DFT results

Formula  Space group  System  Functional  Result
W3MoAl2C2  P3m1  on the lattice of Nb3MoAl2C2  r2SCAN meta-GGA  avg. NN distance r_NN 2.326 angstrom; average distance from the W site to its 3 nearest neighbors 2.146 angstrom
H4SnNI3  R3, #146  on the lattice of H4SnNBr3  HSE06 hybrid DFT  avg. NN distance r_NN 1.724 angstrom; I-site bond distance averaged over the first neighbor shell 2.481 angstrom
KAg2CuO2  I4/mmm, #139  on the lattice of KNa2CuO2  r2SCAN meta-GGA  avg. NN distance r_NN 2.145 angstrom; average distance from the Ag site to its 4 nearest neighbors 2.357 angstrom
ReB2-type RuB2  -  +2% uniaxial strain along [0001], other dimensions held  r2SCAN meta-GGA  avg. NN distance r_NN 1.974 angstrom; distance from ruthenium to the closest atom in its first coordination shell 2.230 angstrom; distance from Ru to its farthest first-shell neighbor 2.230 angstrom